Simulation summary

When CH3Br (P21/c, #14) is calculated with PBEsol+D3(BJ), the volume is 12.5 Å³ per atom.
When C16H8N2 (P-1, #2) (under 3 GPa pressure) is calculated with r2SCAN+D3(BJ), the longest distance from H to its first shell of neighbours is 1.081 Å and the change in volume is -13.28 %.
We ran HSE on AuVF6 (R-3, #148) ([0001] axis strained uniaxially by +1%) and found that its mean transverse strain is -0.147 %.
When BaSrSbCl (R3m, #160) is calculated with PBEsol+D3(BJ), the electron effective mass is 0.36 electron masses.
When MnPdPtO6 (P-31c) (spins ferromagnetic) is calculated with r2SCAN+rVV10, the largest spin moment on one atom is 2.914 μB.
When BaSiO3 (R-3m) (+1.5% biaxial strain in the (0001) plane, other dimensions held) is calculated with r²SCAN, the hole mass (harmonic mean over directions) is 1.862 m_e and the mean in-plane stress, positive in tension is 5.205 GPa.
In the lab, Sb2S3 (Pnma) shows a band gap of 1.7 eV (antimonite). We ran HSE06+D3 on stibnite Sb2S3 and found that its computed band gap is 1.86 eV.
When In3PAs2 (Pm, #6) (Pm ordered phase, 50% dissimilar pairs) is calculated with r²SCAN, the energy relative to the Pm order with 44% unlike pairs is 0.719 meV/atom.